Calculated properties

Within rev-vdW-DF2, Hhfac adsorbed on Rh(111) (Hhfac: hexafluoroacetylacetone (enol)) is found to have a shortest bond from adsorbate O to surface Rh of 2.07 Å, a shortest bond from adsorbate C to surface Rh of 2.11 Å, a longest O-C bond length within the adsorbate of 1.40 Å, a longest C-C bond length within the adsorbate of 1.53 Å and a longest C-F bond length within the adsorbate of 1.36 Å.